First-principles data

- WMo2 in #139: r²SCAN states at the Fermi level per eV per atom of its element (W 5d) 0.37, states at the Fermi level per eV per atom of its element (Mo 4d) 0.46
- La6GeAs2Se3 in #12: r2SCAN+rVV10 states at the Fermi level per eV per atom of its element (La 5d) 0.49, states at the Fermi level per eV per atom of its element (La 4f) 0.076, states at the Fermi level per eV per atom of its element (Ge 4s) 0.001, states at the Fermi level per eV per atom of its element (Ge 4p) 0.14, states at the Fermi level per eV per atom of its element (As 4s) 0.001, states at the Fermi level per eV per atom of its element (As 4p) 0.062
- Rh7Te in #225: r²SCAN states at the Fermi level per eV per atom of its element (Rh 4d) 1.00, states at the Fermi level per eV per atom of its element (Te 5s) 0.049, states at the Fermi level per eV per atom of its element (Te 5p) 0.081
- FePd3Zn2 in P4/mmm: r²SCAN states at the Fermi level per eV per atom of its element (Fe 3d) 1.33, states at the Fermi level per eV per atom of its element (Pd 4d) 0.18, states at the Fermi level per eV per atom of its element (Zn 3d) 0.007
- Hf8Co3Pd in C222: r²SCAN states at the Fermi level per eV per atom of its element (Hf 5d) 0.62, states at the Fermi level per eV per atom of its element (Co 3d) 0.42, states at the Fermi level per eV per atom of its element (Pd 4d) 0.15
- RhZn3 in #139: r²SCAN states at the Fermi level per eV per atom of its element (Rh 4d) 0.39, states at the Fermi level per eV per atom of its element (Zn 3d) 0.008
- Y2SiAs in #63: r²SCAN states at the Fermi level per eV per atom of its element (Y 4d) 0.42, states at the Fermi level per eV per atom of its element (Si 3p) 0.18, states at the Fermi level per eV per atom of its element (As 4s) 0.001, states at the Fermi level per eV per atom of its element (As 4p) 0.049
- Ba4Th3PuN8 in R-3m: r²SCAN states at the Fermi level per eV per atom of its element (Ba 5d) 0.013, states at the Fermi level per eV per atom of its element (Th 6d) 0.005, states at the Fermi level per eV per atom of its element (Th 5f) 0.002, states at the Fermi level per eV per atom of its element (Pu 6d) 0.004, states at the Fermi level per eV per atom of its element (Pu 5f) 0.025, states at the Fermi level per eV per atom of its element (N 2p) 0.007
- Pd6GaAs in #123: r²SCAN states at the Fermi level per eV per atom of its element (Pd 4d) 0.41, states at the Fermi level per eV per atom of its element (Ga 4s) 0.077, states at the Fermi level per eV per atom of its element (Ga 4p) 0.044, states at the Fermi level per eV per atom of its element (As 4s) 0.004, states at the Fermi level per eV per atom of its element (As 4p) 0.17
- Y5ZnGa2 in #140: r²SCAN states at the Fermi level per eV per atom of its element (Y 4d) 0.89, states at the Fermi level per eV per atom of its element (Zn 3d) 0.010, states at the Fermi level per eV per atom of its element (Ga 4s) 0.024, states at the Fermi level per eV per atom of its element (Ga 4p) 0.32
- BaEuMgAs2 in #36: r2SCAN+rVV10 states at the Fermi level per eV per atom of its element (Ba 5d) 0.018, states at the Fermi level per eV per atom of its element (Eu 5d) 0.016, states at the Fermi level per eV per atom of its element (Eu 4f) 0.50, states at the Fermi level per eV per atom of its element (As 4s) 0.00, states at the Fermi level per eV per atom of its element (As 4p) 0.012
- InTi5Te8 in #12: r2SCAN+rVV10 states at the Fermi level per eV per atom of its element (In 5s) 0.015, states at the Fermi level per eV per atom of its element (In 5p) 0.13, states at the Fermi level per eV per atom of its element (Ti 3d) 0.87, states at the Fermi level per eV per atom of its element (Te 5s) 0.005, states at the Fermi level per eV per atom of its element (Te 5p) 0.062
- Zr2Ti5Ni2Zn in P4/mbm: r²SCAN states at the Fermi level per eV per atom of its element (Zr 4d) 1.08, states at the Fermi level per eV per atom of its element (Ti 3d) 1.02, states at the Fermi level per eV per atom of its element (Ni 3d) 0.29, states at the Fermi level per eV per atom of its element (Zn 3d) 0.014
- Ti2Mn3Al in #123: r²SCAN states at the Fermi level per eV per atom of its element (Ti 3d) 0.86, states at the Fermi level per eV per atom of its element (Mn 3d) 0.65, states at the Fermi level per eV per atom of its element (Al 3p) 0.31
- Ba2Ru3O10 in #12: r²SCAN states at the Fermi level per eV per atom of its element (Ba 5d) 0.043, states at the Fermi level per eV per atom of its element (Ru 4d) 0.67, states at the Fermi level per eV per atom of its element (O 2p) 0.26
- Rb3NaU2Se6 in C2/m: r2SCAN+rVV10 states at the Fermi level per eV per atom of its element (U 6d) 0.053, states at the Fermi level per eV per atom of its element (U 5f) 0.87, states at the Fermi level per eV per atom of its element (Se 4p) 0.041